DFT results

compound, system, functional, remark, result
"EtSH adsorbed on hydroxylated α-Al2O3(0001), with 5.1 terminal OH and 5.1 bridging OH per nm²", "molecular adsorbate, areal density 0.73 nm⁻²", r2SCAN+rVV10, -, deformation energy of the surface 0.26 eV; deformation energy of the adsorbate 0.01 eV; interaction energy of the deformed adsorbate and surface -0.96 eV; nonlocal dispersion term of the adsorption energy -0.31 eV
C₂H₆ on pristine TiN(111) with an outermost Ti layer, "molecular adsorbate, areal density 1.08 nm⁻²", r2SCAN+rVV10, "the slab's magnetism is unchecked; the slab's magnetism is probably much exaggerated; at best metastable, as a reacted form is lower in r2SCAN+rVV10", deformation energy of the surface 0.03 eV; deformation energy of the adsorbate 0.03 eV; interaction energy of the deformed adsorbate and surface -0.33 eV; nonlocal dispersion term of the adsorption energy -0.20 eV
"NF₃ on aminated monoclinic-phase HfO₂(001), 3.8 μ₂-NH₂ and 3.8 μ₂-OH per nm²", "molecular adsorbate, areal density 0.95 nm⁻²", r2SCAN+rVV10, "the surface is metastable, as it has a lower form; at best metastable, as a reacted form is lower in r2SCAN+rVV10", deformation energy of the surface 0.01 eV; deformation energy of the adsorbate 0.00 eV; interaction energy of the deformed adsorbate and surface -0.40 eV; nonlocal dispersion term of the adsorption energy -0.23 eV; zero-point energy change on adsorption 0.03 eV; highest harmonic wavenumber of the adsorbate 1043 cm-1
"atomic N adsorbed on AlN(0001), with three F for every four top Al atoms", coverage 1.00 per nm², r2SCAN+rVV10, the slab has an unscreened polarization field; a bond of the surface opens, deformation energy of the surface 2.05 eV; interaction energy of the deformed adsorbate and surface -4.56 eV; nonlocal dispersion term of the adsorption energy -0.12 eV; zero-point energy change on adsorption 0.11 eV; highest harmonic wavenumber of the adsorbate 1017 cm-1
ZrCp(NMe2)3 adsorbed on bare wurtzite ZnO(10-10), "molecular adsorbate, areal density 0.54 nm⁻²", r2SCAN+rVV10, "partly dissociated, with a bond stretched by over 18%", deformation energy of the surface 1.13 eV; deformation energy of the adsorbate 2.95 eV; interaction energy of the deformed adsorbate and surface -7.26 eV; nonlocal dispersion term of the adsorption energy -0.98 eV
"MoF₆ on a Ge(100)-(2×1) slab whose dimers each hold one OH and one H, with all OH on the same side of the row", "molecular adsorbate, areal density 0.78 nm⁻²", r2SCAN+rVV10, "the gap nearly closes, so it's sensitive to the cell and method", deformation energy of the surface 0.28 eV; deformation energy of the adsorbate 1.31 eV; interaction energy of the deformed adsorbate and surface -2.53 eV; nonlocal dispersion term of the adsorption energy -0.36 eV
B₂H₆ on a fluorinated bixbyite Y₂O₃(111) slab with 3.1 F in bridging sites per nm², "molecular adsorbate, areal density 0.52 nm⁻²", r2SCAN+rVV10, "at best metastable, as a reacted form is lower in r2SCAN+rVV10", deformation energy of the surface 0.03 eV; deformation energy of the adsorbate 0.02 eV; interaction energy of the deformed adsorbate and surface -0.58 eV; nonlocal dispersion term of the adsorption energy -0.20 eV
aniline adsorbed on amorphous Ta2O5 with 4.7 OH per nm², "molecular adsorbate, areal density 0.79 nm⁻²", r2SCAN+rVV10, "one small patch, and a learned potential made the glass; the surface is metastable, as it has a lower form", deformation energy of the surface 0.33 eV; deformation energy of the adsorbate 0.10 eV; interaction energy of the deformed adsorbate and surface -1.76 eV; nonlocal dispersion term of the adsorption energy -0.46 eV
"OH adsorbed on GaAs(110), with one OH on each top Ga and one H on each top As", "molecular adsorbate, areal density 0.74 nm⁻²", r2SCAN+rVV10, "the surface is metastable, as it has a lower form; at best metastable, as a reacted form is lower in r2SCAN+rVV10; a bond of the surface opens", deformation energy of the surface 1.36 eV; deformation energy of the adsorbate 0.00 eV; interaction energy of the deformed adsorbate and surface -3.17 eV; nonlocal dispersion term of the adsorption energy -0.12 eV; zero-point energy change on adsorption 0.15 eV; highest harmonic wavenumber of the adsorbate 3380 cm-1